Calculated properties

crystal; space group; case; functional; remark; result
BaCa3Pd; P63/mmc; (10-10) surface, 14.1 Å film; r2SCAN; -; "mean NN distance 3.115 Å; film thickness measured between the outermost atomic centers 12.42 Å; minimum distance between any two atoms 2.837 Å"
CsRbC2O2; Cmcm; -; LDA; doubtful: it includes the strain energy of another functional's geometry; mixing energy relative to CsCO and RbCO in the I4/mmm structure 8.161 meV/atom
Ba5Bi2OSe; P4/mmm; Sb incorporated on the Se sublattice, 1 in 4; WC; doubtful; energy of substitution 2.24 eV
RuFeRhGa; F-43m; (110) slab, 6.3 Å film; HSE06; -; magnetization M 1.23 μB/atom